Compound; Space group; Case; Method; Remark; Mean electron effective mass [m_e]
C7H3IN4; P2_1; -; HISS; doubtful; 7.54
C12H9NOS2; P2_1/c; at 1 GPa; r2SCAN+D3(BJ); doubtful: the cell isn't fully relaxed; 3.93
C6H5NS3; P21/m; at 1 GPa; HSE06+D3(BJ); -; 1.57
Ca9Te2SeC9; P-62m; -; DFT-r2SCAN; doubtful; 1.19